DFT results

r²SCAN predicts that orthorhombic Ba5RhAu2 in #55 has a barium 5d density of states at the Fermi energy per eV per barium atom of 0.79, a rhodium 4d density of states at the Fermi energy per eV per rhodium atom of 0.11 and a gold 5d density of states at the Fermi energy per eV per gold atom of 0.031.
r²SCAN predicts that hexagonal Cu2Ge in #189 has a copper 3d density of states at the Fermi energy per eV per copper atom of 0.11, a germanium 4s density of states at the Fermi energy per eV per germanium atom of 0.075 and a germanium 4p density of states at the Fermi energy per eV per germanium atom of 0.38.
r²SCAN predicts that monoclinic Ca2Ni2Ir in #15 has a calcium 3d density of states at the Fermi energy per eV per calcium atom of 0.17, a nickel 3d density of states at the Fermi energy per eV per nickel atom of 0.68 and an iridium 5d density of states at the Fermi energy per eV per iridium atom of 0.79.
r²SCAN gives tetragonal Sm2MgGe2 in #127 a samarium 5d density of states at the Fermi energy per eV per samarium atom of 0.51, a germanium 4s density of states at the Fermi energy per eV per germanium atom of 0.002 and a germanium 4p density of states at the Fermi energy per eV per germanium atom of 0.14.